Computed values

Compound; Symmetry; System; Theory; DOS near E_F (about ±0.4 eV) [states/eV per atom]
Lu2Sc4Zn5Si; C2/m; -; vdW-DF-cx; 0.717
BaPdAuGe2; Cmme; Sr substituting for Ba, 1 in 6; PBEsol; 0.492
La2RhSi3; P6/mmm; Si_{Rh} (q = 0) center, 24-atom cell; r2SCAN+SOC; 0.415
ZrGa2Al3; C2/c; -; TM; 0.350
ScNi4Ga; Cmmm; Vac_{Sc} (q = 0) center, 36-atom cell; HISS; 0.380
Mg4Pd5Au4; C2/m; Hg_{Au} center (site 1 of 2), 25% Hg; PBEsol; 0.336
Sr7Bi3O2; I4/mmm; La_{Sr} center (site 3 of 3), 1 in 14; r2SCAN+SOC; 0.472
Cd4SnSe5; C2/m; Sn_{Se} (q = 0) center (site 1 of 3), 30-atom cell; PBEsol; 0.183
titanium disilicide; P3_212; Ag_{Si} center, 1 in 18; HSE06; 0.376
Zr2Ti3C5; R-3m; -; r2SCAN+D3(BJ)-ATM; 0.143
Y2InSn2; P4/mbm; Vac_{Sn} (q = 0) center, 30-atom cell; r2SCAN; 0.468
CsCl-type ruthenium monosilicide; -; Nb_{Si} center, 1 in 16; HSE06; 0.115